DFT results

SevenNet-0 (machine-learned potential) run on TaW2VP4 (space group C2) finished: ΔH_f = -0.63 eV per atom